Calculated properties

With optB88-vdW//rev-vdW-DF2, we obtain for N₂H₄(ads) on Rh(211) precovered with cyclopentadienyl (Cp) groups at 1.7 per nm² (slab area 1.78 × 10⁻¹⁴ cm² per cell) (remark: the same calculation in rev-vdW-DF2 missed its lab check on clean surfaces; the search may have missed a lower arrangement of the layer; the clean surface's cell may differ in width) a ΔE_ads relative to the clean surface (positive = weaker adsorption) of 0.31 eV. Calculations on CHOH on Ru(101̄5) + 1.2 chd/nm² precoverage (1.69 nm² cell, chd: 1,3-cyclohexadiene) with RPBE//rev-vdW-DF2 (remark: the same calculation in rev-vdW-DF2 missed its lab check on clean surfaces; the clean surface's cell may differ in width) yield a ΔE_ads relative to the clean surface (positive = weaker adsorption) of 0.01 eV. With optB88-vdW//rev-vdW-DF2, we obtain for Ir(CH2CHCHCH2)Cp adsorbed on Ir(111) precovered with 1.9 (Cp) per nm² (slab area 1.61 × 10⁻¹⁴ cm² per cell) (remark: the same calculation in rev-vdW-DF2 missed its lab check on clean surfaces; the layer has a lower arrangement that the search missed; it binds differently on the clean surface) a ΔE_ads relative to the clean surface (positive = weaker adsorption) of -0.04 eV. With r2SCAN+rVV10//rev-vdW-DF2, we obtain for HCOOH adsorbed on the Mo(321) surface with 1.8 preadsorbed acetylacetonate ligands per nm² (1.67 nm² cell, acac: acetylacetonate) (remark: the same calculation in rev-vdW-DF2 missed its lab check on clean surfaces; the layer has a lower arrangement that the search missed; the clean surface's cell may differ in width) a ΔE_ads relative to the clean surface (positive = weaker adsorption) of -0.02 eV. With optB88-vdW//rev-vdW-DF2, we obtain for SiH₃Cl on CoSi₂(111), Si-terminated, precovered with iPr-dad (0.7 nm⁻²) (1.49 nm² cell, iPr-dad: 1,4-diisopropyl-1,4-diazabutadiene) (remark: the same calculation in rev-vdW-DF2 missed its lab check on clean surfaces; the clean surface's cell may differ in width) a ΔE_ads relative to the clean surface (positive = weaker adsorption) of -0.13 eV. With RPBE//rev-vdW-DF2, we obtain for the SiH₃Cl adsorbate on the Co/Si-terminated CoSi(100) slab with a pre-existing Si adlayer of 13.7 atoms nm⁻² (slab area 1.17 × 10⁻¹⁴ cm² per cell) (remark: the same calculation in rev-vdW-DF2 missed its lab check on clean surfaces; it may split as it lands; it binds differently on the clean surface) a ΔE_ads relative to the clean surface (positive = weaker adsorption) of 0.92 eV.